Calculated properties

We ran HSE06 on the (100) facet of CsAsF4 (cesium tetrafluoroarsenate(III)) in C2, no. 5 (15.2 Å thick layer) and found that its electron affinity (EA) is 1.48 eV.